{"compound": "single Ru atom on freestanding 1T-PtSe₂ monolayer with one Se vacancy in the top Se layer", "method": "RPBE on r²SCAN+rVV10 geometries", "remark": "the same calculation in r2SCAN+rVV10 missed its lab check", "binding energy at the global-minimum site with respect to the free atom, positive if bound [eV]": 3.98, "relative energy of the deepest site (zero: adatom on pristine sheet) [eV]": -1.39}
{"compound": "single Bi atom on freestanding GaSe monolayer with one Se vacancy in the top Se layer", "method": "RPBE on r²SCAN+rVV10 geometries", "remark": "the same calculation in r2SCAN+rVV10 missed its lab check; may not be converged", "binding energy at the global-minimum site with respect to the free atom, positive if bound [eV]": 1.81, "saddle-point energy for permeation relative to the free atom [eV]": 1.17, "relative energy of the deepest site (zero: adatom on pristine sheet) [eV]": -1.89, "ETS for penetration vs. adatom on the pristine sheet [eV]": 1.09}
{"compound": "Cu", "space_group": "#225", "system": "interstitial C paired with interstitial O, 108-atom host supercell", "method": "PBEsol on rescaled r²SCAN geometries", "remark": "not checked against measurements", "Eb of the most stable configuration found (Eb > 0 for attraction) [eV]": 0.100}
{"compound": "isolated Ni atom on suspended defect-free single-layer 2H-MoS₂, strained 6% biaxially in tension", "method": "r²SCAN+rVV10", "remark": "this method missed its lab check", "binding energy at the global-minimum site with respect to the free atom, positive if bound [eV]": 3.57, "saddle-point energy for permeation relative to the free atom [eV]": -2.10, "E_f at the lowest-energy site (μ_Ni = bulk Ni) [eV]": 1.28, "relative energy of the pass-through transition state (zero: Ni atom in its bulk) [eV]": 2.74}
{"compound": "isolated Ni atom on suspended defect-free single-layer h-BN, strained 6% biaxially in tension", "method": "rev-vdW-DF2 on r²SCAN+rVV10 geometries", "remark": "the same calculation in r2SCAN+rVV10 missed its lab check", "binding energy at the global-minimum site with respect to the free atom, positive if bound [eV]": 1.54, "saddle-point energy for permeation relative to the free atom [eV]": 0.70}
{"compound": "single rhenium adatom on suspended monolayer HfSe₂ (1T polytype) without defects", "method": "rev-vdW-DF2 on r²SCAN+rVV10 geometries", "remark": "the same calculation in r2SCAN+rVV10 missed its lab check; may not be converged; a second code binds it more weakly", "binding energy at the global-minimum site with respect to the free atom, positive if bound [eV]": 4.23, "saddle-point energy for permeation relative to the free atom [eV]": -3.09}
{"compound": "single molybdenum adatom on suspended monolayer PtSe₂ (1T polytype) without defects", "method": "r²SCAN+rVV10", "remark": "this method missed its lab check; may not be converged", "binding energy at the global-minimum site with respect to the free atom, positive if bound [eV]": 3.77, "saddle-point energy for permeation relative to the free atom [eV]": -1.56, "E_f at the lowest-energy site (μ_Mo = bulk Mo) [eV]": 2.22, "relative energy of the pass-through transition state (zero: Mo atom in its bulk) [eV]": 4.44}
{"compound": "isolated Fe atom on substrate-free 1H-TaS₂ single layer with a through-thickness S divacancy, one S atom missing from each face at the same lateral site", "method": "RPBE on rev-vdW-DF2 geometries", "remark": "the same calculation in r2SCAN+rVV10 missed its lab check", "binding energy at the global-minimum site with respect to the free atom, positive if bound [eV]": 3.87, "saddle-point energy for permeation relative to the free atom [eV]": -2.03, "relative energy of the deepest site (zero: adatom on pristine sheet) [eV]": -0.32, "ETS for penetration vs. adatom on the pristine sheet [eV]": 1.52}
{"compound": "Al", "space_group": "#225", "system": "pair of substitutional copper (replacing aluminum) and interstitial hydrogen atoms, 4.40 Å pair in a 108-site cell, 1 host atom common to both first shells, H–Al coordination number 4", "method": "RPBE on rescaled r²SCAN geometries", "remark": "not checked against measurements; takes r2SCAN's k-mesh correction, which is too large for this functional", "binding energy (positive for attraction) [eV]": 0.013}
{"compound": "isolated Mo atom on suspended defect-free single-layer h-BN, strained 2% biaxially in tension", "method": "HSE06+rVV10 on r²SCAN+rVV10 geometries", "remark": "the same calculation in r2SCAN+rVV10 missed its lab check", "binding energy at the global-minimum site with respect to the free atom, positive if bound [eV]": 0.24, "saddle-point energy for permeation relative to the free atom [eV]": 5.48}
{"compound": "one Ag atom on a substrate-free 1H-WS₂ single layer with an isolated S vacancy in the upper atomic plane of S", "method": "rev-vdW-DF2 on r²SCAN+rVV10 geometries", "remark": "the same calculation in r2SCAN+rVV10 missed its lab check", "binding energy at the global-minimum site with respect to the free atom, positive if bound [eV]": 1.99, "saddle-point energy for permeation relative to the free atom [eV]": 4.85, "relative energy of the deepest site (zero: adatom on pristine sheet) [eV]": -1.41, "ETS for penetration vs. adatom on the pristine sheet [eV]": 5.42}
{"compound": "one Na atom on free-standing monolayer 1H-MoS2 with a vacancy of one Mo and all its six S neighbours", "method": "rev-vdW-DF2 on r²SCAN+rVV10 geometries", "remark": "the same calculation in r2SCAN+rVV10 missed its lab check; the empty opening is metastable", "binding energy at the global-minimum site with respect to the free atom, positive if bound [eV]": 2.94, "saddle-point energy for permeation relative to the free atom [eV]": -2.51, "relative energy of the deepest site (zero: adatom on pristine sheet) [eV]": -1.75, "ETS for penetration vs. adatom on the pristine sheet [eV]": -1.32}
{"compound": "isolated V atom on suspended pristine bilayer SiO₂ (hexagonal)", "method": "RPBE on r²SCAN+rVV10 geometries", "remark": "the same calculation in r2SCAN+rVV10 missed its lab check", "binding energy at the global-minimum site with respect to the free atom, positive if bound [eV]": -0.02, "saddle-point energy for permeation relative to the free atom [eV]": 0.82}
{"compound": "Ir", "space_group": "#225", "system": "pair of substitutional aluminum (replacing iridium) and interstitial nitrogen atoms, 108-site cell, d_pair = 3.24 Å, 2 host neighbors in common, CN(N–Ir) = 4", "method": "PBEsol on rescaled r²SCAN geometries", "remark": "not checked against measurements; the interaction reaches far, so further shells and periodic images may matter", "binding energy (positive for attraction) [eV]": 0.001}
{"compound": "one Pt atom on unsupported 1H-MoS₂ monolayer with three S columns removed around a single ring", "method": "RPBE on r²SCAN+rVV10 geometries", "remark": "the same calculation in r2SCAN+rVV10 missed its lab check", "binding energy at the global-minimum site with respect to the free atom, positive if bound [eV]": 5.26, "saddle-point energy for permeation relative to the free atom [eV]": -4.16, "relative energy of the deepest site (zero: adatom on pristine sheet) [eV]": -3.12, "ETS for penetration vs. adatom on the pristine sheet [eV]": -2.02}
{"compound": "one Rh atom on free-standing monolayer 1H-MoS2 with two S vacancies, one in each face and as close as they can be", "method": "rev-vdW-DF2 on r²SCAN+rVV10 geometries", "remark": "the same calculation in r2SCAN+rVV10 missed its lab check", "binding energy at the global-minimum site with respect to the free atom, positive if bound [eV]": 4.88, "saddle-point energy for permeation relative to the free atom [eV]": -2.20, "relative energy of the deepest site (zero: adatom on pristine sheet) [eV]": -1.60, "ETS for penetration vs. adatom on the pristine sheet [eV]": 1.08}
{"compound": "CuAl₂", "space_group": "#140", "system": "interstitial C-C pair, structure: θ phase, supercell size: 96 sites", "method": "PBEsol on rescaled r²SCAN geometries", "remark": "not checked against measurements", "Eb of the most stable configuration found (Eb > 0 for attraction) [eV]": 0.507}
{"compound": "one Ti atom on free-standing pristine monolayer h-BN, at 2% biaxial tension", "method": "RPBE on r²SCAN+rVV10 geometries", "remark": "the same calculation in r2SCAN+rVV10 missed its lab check", "binding energy at the global-minimum site with respect to the free atom, positive if bound [eV]": 0.47, "saddle-point energy for permeation relative to the free atom [eV]": 4.11}
{"compound": "Ni adatom on freestanding perfect graphene, biaxially stretched by 6%", "method": "RPBE on r²SCAN+rVV10 geometries", "remark": "the same calculation in r2SCAN+rVV10 missed its lab check", "binding energy at the global-minimum site with respect to the free atom, positive if bound [eV]": 1.43, "saddle-point energy for permeation relative to the free atom [eV]": 2.02}
{"compound": "one Ag atom on free-standing monolayer 1H-TaS2 with one S vacancy in the upper face", "method": "r²SCAN+rVV10 on rev-vdW-DF2 geometries", "remark": "this method missed its lab check; noisy, as this method makes the sheet falsely magnetic", "binding energy at the global-minimum site with respect to the free atom, positive if bound [eV]": 2.74, "saddle-point energy for permeation relative to the free atom [eV]": 1.10, "relative energy of the deepest site (zero: adatom on pristine sheet) [eV]": -0.67, "ETS for penetration vs. adatom on the pristine sheet [eV]": 3.17}
{"compound": "isolated Na atom on substrate-free 1H-MoSe₂ single layer with a through-thickness Se divacancy, one Se atom missing from each face at the same lateral site", "method": "HSE06+rVV10 on r²SCAN+rVV10 geometries", "remark": "the same calculation in r2SCAN+rVV10 missed its lab check", "binding energy at the global-minimum site with respect to the free atom, positive if bound [eV]": 2.34, "saddle-point energy for permeation relative to the free atom [eV]": 1.53, "relative energy of the deepest site (zero: adatom on pristine sheet) [eV]": -1.18, "ETS for penetration vs. adatom on the pristine sheet [eV]": 2.69}
{"compound": "one Ga atom on free-standing single-layer h-BN with a tetravacancy (one N and its three neighbours) having 6 H-terminated rim atoms, one H each", "method": "r²SCAN+rVV10", "remark": "this method missed its lab check", "binding energy at the global-minimum site with respect to the free atom, positive if bound [eV]": 0.50, "saddle-point energy for permeation relative to the free atom [eV]": 0.52, "E_f at the lowest-energy site (μ_Ga = bulk Ga) [eV]": 2.54, "relative energy of the pass-through transition state (zero: Ga atom in its bulk) [eV]": 3.55, "relative energy of the deepest site (zero: adatom on pristine sheet) [eV]": -0.17, "ETS for penetration vs. adatom on the pristine sheet [eV]": 0.84}
{"compound": "isolated Zr atom on substrate-free 1H-MoS₂ single layer with a through-thickness S divacancy, one S atom missing from each face at the same lateral site", "method": "rev-vdW-DF2 on r²SCAN+rVV10 geometries", "remark": "the same calculation in r2SCAN+rVV10 missed its lab check", "binding energy at the global-minimum site with respect to the free atom, positive if bound [eV]": 6.50, "saddle-point energy for permeation relative to the free atom [eV]": -2.46, "relative energy of the deepest site (zero: adatom on pristine sheet) [eV]": -3.10, "ETS for penetration vs. adatom on the pristine sheet [eV]": 0.94}
{"compound": "single zinc atom on free-standing graphene with a triple vacancy", "method": "r²SCAN+rVV10", "remark": "this method missed its lab check", "binding energy at the global-minimum site with respect to the free atom, positive if bound [eV]": 2.92, "E_f at the lowest-energy site (μ_Zn = bulk Zn) [eV]": -1.23, "relative energy of the deepest site (zero: adatom on pristine sheet) [eV]": -2.77}